DFT results

At the r2SCAN meta-GGA level, a near-interface H_i at the GaN(1-100)/Si3N4 interface (5.8 Å into the GaN from interface 2, bonded to 1 Ga + 1 N at charge +1, bonded to 3 Ga at charge -1) (remark: one site in one model; one charge is only metastable; the H stays a proton, with its electrons on the stack's own atoms; the same calculation in HSE06 missed its lab check) shows a (+1/0) charge transition level above the VBM of GaN of 2.85 eV.